Calculated properties

| crystal | symmetry | system | functional | atomic volume [Å3/atom] |
|---|---|---|---|---|
| Si2C3 | No. 74 | (010)-plane biaxial strain: +0.8% | HSE06+D3(BJ) | 10.5 |
| TiMoRu2 | P4/mmm | -1.6% biaxial strain in the (100) plane | PBEsol | 14.0 |